Simulation summary

Formula; Functional; Energy difference ΔE with respect to the starting configuration [eV]
Si: silicon with 3 Ag and 1 H added, structure 292d40; PBEsol; -0.94